| Crystal | Space group | System | Theory | Energy of formation [eV] |
|---|---|---|---|---|
| SnGaMg6 | P4/mmm | neutral Ga-on-Mg antisite defect (next to 4 Ga and 8 Mg), 32-atom cell, chemical potentials of the pure elements | GGA-PBEsol | -0.17 |